Calculated properties

SiO2 on 4H-SiC(11-20), Si atom (bonded to 1 O at 1.82 Å and 3 C at 1.85 to 1.86 Å; 1.9 Å from the defect's centre; 2.3 Å into the 4H-SiC from the interface) at a C vacancy (charge 0; 2.2 Å into the 4H-SiC from the interface) in a stack / HSE06 (remark: one small model of the interface; atoms move off their sites) / Si IAO charge (ground state): 1.19 e
SiO2/Si(001) (model 3), Si atom (bonded to 2 O at 1.67 Å, 1 B at 1.95 Å and 1 Si at 2.39 Å; bonded to the added B; 0.4 Å into the amorphous SiO2 from the interface) at a Si dangling bond (backed by three Si, a centre of the Pb family) with B in place of the Si (charge -1; spin moment 1 μB; 1.1 Å into the Si from the interface) in a stack / HSE06 (remark: one small model of the interface) / Si IAO charge (ground state): 1.18 e